Calculated properties

## C7H7ClN2 (P-1)
r²SCAN+rVV10 results
formation energy from the elements: -0.11 eV/atom

## Sc8MnZn2 (C2/m)
r2SCAN results
formation energy from the elements: -0.12 eV/atom

## Ni2Cu3Ga (Cmcm)
r2SCAN results
formation energy from the elements: -0.10 eV/atom

## Y5AsSe5 (C2/m)
r²SCAN+rVV10 results
formation energy from the elements: -2.13 eV/atom

## Li2AuSn (F-43m)
r2SCAN results
formation energy from the elements: -0.55 eV/atom

## Rb4PuF10 (C2/m)
r²SCAN+U results
formation energy from the elements: -3.02 eV/atom

## CrRuRh6 (P4/mmm)
r2SCAN results
formation energy from the elements: -0.06 eV/atom

## La2TiPd3Ge4 (P-4m2)
r2SCAN results
formation energy from the elements: -0.86 eV/atom

## Hf2V3Ir (R-3m)
r2SCAN results
formation energy from the elements: -0.52 eV/atom

## Y2PdPt5 (Pbam)
r2SCAN results
formation energy from the elements: -1.03 eV/atom

## LaAg2In (P63/mmc)
r2SCAN results
formation energy from the elements: -0.38 eV/atom

## NaAgPuS3 (P21/m)
r2SCAN results
formation energy from the elements: -1.32 eV/atom

## ZnGaAl2 (P4/mmm)
r2SCAN results
formation energy from the elements: 0.07 eV/atom

## Ba3Ga2Sb4 (C2/c)
r²SCAN+rVV10 results
formation energy from the elements: -0.89 eV/atom

## KFeNbSe3 (P21/m)
r2SCAN results
formation energy from the elements: -0.99 eV/atom

## Sc4Pt2Sn (P63/mmc)
r2SCAN results
formation energy from the elements: -0.98 eV/atom

## Ca2Pt2Ga3Ge (Cm)
r2SCAN results
formation energy from the elements: -0.83 eV/atom

## TlVF2 (R-3m)
r²SCAN+U+rVV10 results
formation energy from the elements: -2.05 eV/atom

## Sr2Mg12Al7 (P-3)
r2SCAN results
formation energy from the elements: -0.02 eV/atom

## Ba2Au4AlGe3 (P-4m2)
r2SCAN results
formation energy from the elements: -0.56 eV/atom

## La2Zn15In2 (R-3m)
r2SCAN results
formation energy from the elements: -0.27 eV/atom

## Sc3GaCN (P-3m1)
r2SCAN results
formation energy from the elements: -1.07 eV/atom

## Mg2AuZn (Fm-3m)
r2SCAN results
formation energy from the elements: -0.36 eV/atom

## Sr3PtAu3 (C2/m)
r2SCAN results
formation energy from the elements: -0.81 eV/atom